We ran r2SCAN on SnBa₂N₂ (space group Cmce) and found that its interband ε2 (3 eV) is 7.1 and its interband ε2 (5 eV) is 5.9.

When AuIr₂Hf₂ (space group P4/mbm) is calculated with r2SCAN, the interband ε2 (0.5 eV) is 71, the interband ε2 (0.75 eV) is 54, the interband ε2 (1 eV) is 36, the interband ε2 (1.25 eV) is 30, the interband ε2 (1.5 eV) is 24 and the interband ε2 (2 eV) is 18.

We ran r2SCAN on Zn₄Pd₁₅Nb (space group P4/mmm) and found that its interband ε2 (0.5 eV) is 133, its interband ε2 (0.75 eV) is 89, its interband ε2 (1 eV) is 37, its interband ε2 (1.25 eV) is 30, its interband ε2 (1.5 eV) is 30 and its interband ε2 (2 eV) is 24.

We ran r2SCAN on Ga₃RuNb₂ (space group P6₃/mmc) and found that its interband ε2 (3 eV) is 20 and its interband ε2 (5 eV) is 12.

When IrPt3 (space group P4/nmm) is calculated with r2SCAN, the interband ε2 (0.5 eV) is 239, the interband ε2 (0.75 eV) is 104, the interband ε2 (1 eV) is 59, the interband ε2 (1.25 eV) is 42, the interband ε2 (1.5 eV) is 33 and the interband ε2 (2 eV) is 23.

When Ga₅CuNiLa (space group Imm2) is calculated with r2SCAN, the interband ε2 (3 eV) is 17 and the interband ε2 (5 eV) is 8.1.

We ran r2SCAN on YGeSb (space group Cmcm) and found that its interband ε2 (3 eV) is 16 and its interband ε2 (5 eV) is 9.3.

We ran r2SCAN on PtAm (space group Cmcm) and found that its interband ε2 (3 eV) is 16 and its interband ε2 (5 eV) is 7.9.

When AuRuY₄ (space group C2/c) is calculated with r2SCAN, the interband ε2 (3 eV) is 12 and the interband ε2 (5 eV) is 6.6.

We ran r2SCAN on LaRhCu (space group Imma) and found that its interband ε2 (3 eV) is 19 and its interband ε2 (5 eV) is 8.9.

When ZrTi2PdN (space group P4/mmm) is calculated with r2SCAN, the interband ε2 (0.5 eV) is 44, the interband ε2 (0.75 eV) is 32, the interband ε2 (1 eV) is 26, the interband ε2 (1.25 eV) is 27, the interband ε2 (1.5 eV) is 26 and the interband ε2 (2 eV) is 16.

When Sn₄GaIn₁₀ (space group I4/m) is calculated with r2SCAN, the interband ε2 (3 eV) is 11 and the interband ε2 (5 eV) is 2.1.

We ran r2SCAN on Mg6Rh5 (space group Immm) and found that its interband ε2 (3 eV) is 8.5 and its interband ε2 (5 eV) is 4.3.

We ran r2SCAN on AlAu₂Y₂ (space group P4/mbm) and found that its interband ε2 (0.5 eV) is 69, its interband ε2 (0.75 eV) is 46, its interband ε2 (1 eV) is 37, its interband ε2 (1.25 eV) is 28, its interband ε2 (1.5 eV) is 22 and its interband ε2 (2 eV) is 11.

We ran r2SCAN on TaTi₂ZrN₄ (space group P2/m) and found that its interband ε2 (3 eV) is 2.2 and its interband ε2 (5 eV) is 4.8.

When Pt₄MgLa (space group F4̄3m) is calculated with r2SCAN, the interband ε2 (0.5 eV) is 24, the interband ε2 (0.75 eV) is 33, the interband ε2 (1 eV) is 59, the interband ε2 (1.25 eV) is 39, the interband ε2 (1.5 eV) is 22 and the interband ε2 (2 eV) is 20.

When ZrLa₃N₄ (space group Cmmm) is calculated with r2SCAN, the interband ε2 (0.5 eV) is 2.9, the interband ε2 (0.75 eV) is 3.0, the interband ε2 (1 eV) is 0.90, the interband ε2 (1.25 eV) is 0.55, the interband ε2 (1.5 eV) is 1.5 and the interband ε2 (2 eV) is 2.6.

We ran r2SCAN+rVV10 on SbAs (space group R3m) and found that its interband ε2 (0.5 eV) is 59, its interband ε2 (0.75 eV) is 51, its interband ε2 (1 eV) is 47, its interband ε2 (1.25 eV) is 46, its interband ε2 (1.5 eV) is 44 and its interband ε2 (2 eV) is 37.

We ran r2SCAN on Sn₂ZnAgBa₂ (space group P6̄m2) and found that its interband ε2 (3 eV) is 9.5 and its interband ε2 (5 eV) is 6.7.

We ran r2SCAN on CaCd2In (space group Cmcm) and found that its interband ε2 (0.5 eV) is 37, its interband ε2 (0.75 eV) is 20, its interband ε2 (1 eV) is 23, its interband ε2 (1.25 eV) is 23, its interband ε2 (1.5 eV) is 30 and its interband ε2 (2 eV) is 32.

When Bi₃AuBa₃ (space group Imm2) is calculated with r2SCAN+rVV10, the interband ε2 (3 eV) is 10 and the interband ε2 (5 eV) is 6.2.

We ran r2SCAN on Al₅IrNiLa (space group Imm2) and found that its interband ε2 (0.5 eV) is 45, its interband ε2 (0.75 eV) is 39, its interband ε2 (1 eV) is 36, its interband ε2 (1.25 eV) is 31, its interband ε2 (1.5 eV) is 24 and its interband ε2 (2 eV) is 18.

We ran r2SCAN on Ta (tantalum) (space group Im3̄m) and found that its interband ε2 (0.5 eV) is 3.6, its interband ε2 (0.75 eV) is 3.7, its interband ε2 (1 eV) is 5.0, its interband ε2 (1.25 eV) is 6.4, its interband ε2 (1.5 eV) is 6.5 and its interband ε2 (2 eV) is 5.3.

We ran r2SCAN on InCu₅Sr (space group I4̄m2) and found that its interband ε2 (3 eV) is 9.2 and its interband ε2 (5 eV) is 4.8.

We ran r2SCAN+rVV10 on PdRhTe4 (space group P2/m) and found that its interband ε2 (0.5 eV) is 36, its interband ε2 (0.75 eV) is 48, its interband ε2 (1 eV) is 41, its interband ε2 (1.25 eV) is 30, its interband ε2 (1.5 eV) is 29 and its interband ε2 (2 eV) is 26.

When V3MnFe2 (space group P4/mmm) is calculated with r2SCAN, the interband ε2 (0.5 eV) is 85, the interband ε2 (0.75 eV) is 48, the interband ε2 (1 eV) is 25, the interband ε2 (1.25 eV) is 20, the interband ε2 (1.5 eV) is 19 and the interband ε2 (2 eV) is 17.

We ran r2SCAN on Al₆PtLa₂ (space group P3̄m1) and found that its interband ε2 (3 eV) is 16 and its interband ε2 (5 eV) is 7.9.

We ran r2SCAN on Al₂Zn₃ (space group Fddd) and found that its interband ε2 (0.5 eV) is 79, its interband ε2 (0.75 eV) is 23, its interband ε2 (1 eV) is 12, its interband ε2 (1.25 eV) is 11, its interband ε2 (1.5 eV) is 30 and its interband ε2 (2 eV) is 52.

When La2Rh3AgSb4 (space group P-4m2) is calculated with r2SCAN, the interband ε2 (0.5 eV) is 44, the interband ε2 (0.75 eV) is 29, the interband ε2 (1 eV) is 27, the interband ε2 (1.25 eV) is 19, the interband ε2 (1.5 eV) is 14 and the interband ε2 (2 eV) is 12.

We ran r2SCAN on BiAl₅Ba₅ (space group P6̄m2) and found that its interband ε2 (0.5 eV) is 23, its interband ε2 (0.75 eV) is 14, its interband ε2 (1 eV) is 26, its interband ε2 (1.25 eV) is 27, its interband ε2 (1.5 eV) is 29 and its interband ε2 (2 eV) is 17.

We ran r2SCAN on MnCr₂V (space group I4/mmm) and found that its interband ε2 (3 eV) is 21 and its interband ε2 (5 eV) is 11.

We ran r2SCAN on V₃TiB₄ (space group Pmm2) and found that its interband ε2 (3 eV) is 18 and its interband ε2 (5 eV) is 11.